Simulation summary

According to HSE, SrMgGe2O6 (R3, #146) has a net magnetization of 0.0 μ_B/atom.